Within r2SCAN+U shifted to the HSE06 gap, monoclinic Mg2CrSbO6 [P21/m] is found to have a n_∞ of 1.94, an electronic dielectric constant of 3.78, a n at 589 nm of 1.98, a birefringence Δn at long wavelengths of 0.042, a birefringence value (Δn) at λ = 589 nm of 0.051 and a constringence of 34. Ba3Pt2Au4 [C2/m] was studied in r2SCAN meta-GGA, where its formation energy per atom equals -0.78 eV/atom. orthorhombic HfTa3Ga2 [Fmm2] was studied in r2SCAN meta-GGA, where its mean Bader charge on hafnium atoms equals 1.26 e, its mean Bader charge on tantalum atoms equals 0.41 e and its mean Bader charge on gallium atoms equals -1.25 e. orthorhombic Hf2Fe2Zn [Immm] was studied in r2SCAN meta-GGA, where its cell volume per atom equals 16.0 Å³/atom. orthorhombic Hf2CuSi4 [Cmcm] was studied in r2SCAN meta-GGA, where its Im ε_inter at ħω = 0.5 eV equals 36, its Im ε_inter at ħω = 0.75 eV equals 36, its Im ε_inter at ħω = 1 eV equals 41, its Im ε_inter at ħω = 1.25 eV equals 31, its Im ε_inter at ħω = 1.5 eV equals 27 and its Im ε_inter at ħω = 2 eV equals 24. hexagonal Ba2Pd3In6 [P-62m] was studied in r2SCAN meta-GGA, where its spectral reflectance R(λ) at 450 nm equals 46 %, its spectral reflectance R(λ) at 550 nm equals 69 %, its spectral reflectance R(λ) at 633 nm equals 65 % and its spectral reflectance R(λ) at 650 nm equals 66 %. Within r2SCAN meta-GGA, Ta4AlGe [I422] is found to have a theoretical energy band gap of 0.00 eV. tetragonal MoPdAu [I4mm] was studied in r2SCAN meta-GGA, where its bare Drude plasma energy equals 6.25 eV, its lowest unscreened intraband plasma energy over electric-field directions equals 5.71 eV, its position of the lowest plasmon resonance equals 11.36 eV, its negative of the ratio of the real to the imaginary part of the permittivity at 633 nm equals 0.56, its solar absorptance α_s (opaque) equals 31 % and its luminous transmittance of a 10 nm thick film equals 25 %. Within r2SCAN meta-GGA, triclinic Gd3CuO6 [P-1] is found to have an asymptotic Curie temperature of -19 K. tetragonal BaPtCuSb2 [P4/nmm] was studied in r2SCAN meta-GGA, where its theoretical energy band gap equals 0.00 eV. Within r2SCAN meta-GGA, HfTaSi2As2 [P4mm] is found to have a theoretical band gap including spin-orbit coupling of 0.00 eV. Within r2SCAN meta-GGA, Zr4Cr4Si7 [I4/mmm] is found to have a shear modulus of 105 GPa, an E of 250 GPa, a lateral contraction ratio ν of 0.19, a calculated density of 5.57 g/cm3, a bulk modulus −V(∂P/∂V) of 135 GPa and an A_U of 0.01. Within r2SCAN meta-GGA, monoclinic Zr5Fe2 [C2/c] is found to have a mean Bader charge on zirconium atoms of 0.90 e and a mean Bader charge on iron atoms of -2.25 e. Within r2SCAN+rVV10, tetragonal CuAuIn2Te4 [I-42m] is found to have a bulk modulus B of 52 GPa. orthorhombic KGaGeTe3 [Cmcm] was studied in r2SCAN+rVV10, where its cell volume per atom equals 31.1 Å³/atom. Within r2SCAN+U shifted to the HSE06 gap, rhombohedral Sr7CaMnTi7O24 [R3m] is found to have a n_∞ of 2.22, an electronic dielectric constant of 4.93, a n at 589 nm of 2.31, a birefringence Δn at long wavelengths of 0.000, a birefringence value (Δn) at λ = 589 nm of 0.000 and a constringence of 18.